Task: estimate the MACE-MPA-0 (machine-learned potential) result for Cs2Ca2PAs [No. 119].
Answer: bulk modulus 21 GPa

Q: What does HSE06+D3 give for MgSnO2 [No. 74]?
A: The volume is 16 Å³ per atom.

Task: estimate the DFT (r2SCAN) result for Pt4Cu5Al3 [No. 156].
Answer: density of states within about 0.4 eV of the Fermi level 0.318 states/eV per atom

Task: estimate the DFT (r2SCAN) result for InGaAs2 [No. 227].
Answer: volume 21 Å³ per atom